First-principles data

DFT-PBEsol gives molybdenum replacing silicon (site 2 of 3) in TaSi<sub>3</sub>C<sub>4</sub> (space group P3m1, no. 156) (1 in 12) a near-Fermi-level density of states (DOS, window half-width ≈ 0.4 eV) of 0.327 states/eV per atom.